First-principles data

[DFT-PBEsol] Al2InIr3(110) in P4/mmm, #123, 8.4 Å thick film: surface energy = 2.09 J/m2
[DFT-r2SCAN] Y3CuAl5 in P-62m: density of states within about 0.2 eV of the Fermi level = 0.388 states/eV per atom
[DFT-r2SCAN] RuCoTa in Imma, #74 (remark: doubtful: it includes the strain energy of another functional's geometry): energy of mixing from TaCo2 and TaRu2 in the Fd-3m structure = 8.484 meV/atom
[DD-RSH-CAM] CdSiP2 in I-42d: calculated widest gap near the Fermi level = 2.015 eV, calculated gap between filled and empty levels = 2.015 eV; vs experiment: band gap 2.2 eV (chalcopyrite, 298 K)
[DFT-PBEsol] BiPbPd5 in P4/mmm, #123: density of states within about 0.4 eV of the Fermi level = 0.366 states/eV per atom
[rVV10] MoTaS3Te in P2/m, #10, 2D sheet, number of layers: 1: cleavage energy = 0.50 J/m2
[DFT-HSE06] B19 TiPt in Pmma, (110) surface, 4.7 Å film (remark: doubtful: it includes the strain energy of another functional's geometry): surface energy = 1.55 J/m2
[MACE-MPA-0 (machine-learned potential)] W15Li in Cmmm, #65, middle one of the dopant pairs: interaction energy of the pair (negative for attraction) = 0.189 eV
[vdW-DF3-opt2] Au2Pt2Mg7 in Imm2, #44: density of states within about 0.4 eV of the Fermi level = 0.324 states/eV per atom
[BEEF-vdW] γ-GaSe in R3m, Re substituting for Se (site 2 of 2), 1 in 14: net spin moment of the cell = 3.001 μB
[r2SCAN+rVV10] Ag3Ni2PtO6 in C2/m, #12, neutral point defect V_O (site 1 of 2), 36-atom host supercell: density of states within about 0.4 eV of the Fermi level = 0.271 states/eV per atom, spin polarisation near the Fermi level = 76.83 %, net spin moment of the cell = 9 μB, largest spin moment on one atom = 1.530 μB
[HSE03] BiAgSr(001) in P4/nmm, #129, 7.5 Å thick film: electron affinity = 2.37 eV
[BEEF-vdW] Ga5IrZr3(10-10) in P-62m, #189, 23.0 Å thick film: work function = 3.76 eV
[DFT-r2SCAN] CaPd2Sn, (100) film, about 8 Å thick (on the ordered crystal's own axes), with Al for the outermost Sn: work function = 2.79 eV
[DFT-PBEsol] BiPd9Hf2 in P4/mmm, #123, neutral point defect V_Pd (site 4 of 4), 24-atom host supercell, chemical potentials taken from the elemental phases: formation energy = 1.63 eV
[MACE-MPA-0+D3(BJ) (machine-learned potential)] GaBa in R-3m, #166, neutral point defect Ga_i, 28-atom cell, Ba-rich growth conditions: formation energy = 0.82 eV
[MACE-MPA-0 (machine-learned potential)] Na2BeGeCl6 in R3: bulk modulus = 14 GPa
[rVV10] Li4H16As3PC4O12 in P1, #1 (remark: doubtful: the cell isn't fully relaxed): mean electron effective mass = 0.59 m_e
[PET-OMat-S (machine-learned potential)] Y2SrTe4 in Cmcm, #63: formation energy = -1.51 eV/atom
[DFT-r2SCAN] MgSr5 in R32, #155: calculated band gap = 0.00 eV
[MS2] BiPd6Ca in P4/mmm, #123, point defect Sr_Ca, 1 in every 4 substituted: density of states within about 0.4 eV of the Fermi level = 0.566 states/eV per atom
[DFT-r2SCAN] AuHf3N in Pm-3m, #221: Poisson's ratio (Hill average) = 0.286, longitudinal speed of sound in a polycrystal = 4.592 km/s, transverse speed of sound in a polycrystal = 2.514 km/s, elastic Debye temperature = 325.5 K
[r2SCAN+SOC] AlZn2Sr4Si5 in P-6m2, #187, point defect Hg_Zn, 1 in every 6 substituted (remark: doubtful: the cells may differ in a second way, such as a distortion that only some of them made, so their differences needn't come from the stated change): density of states within about 0.4 eV of the Fermi level = 0.349 states/eV per atom
[optB88-vdW] TlCO2H, thin (001)-oriented layer, thickness t ≈ 9 Å: ionization energy = 6.40 eV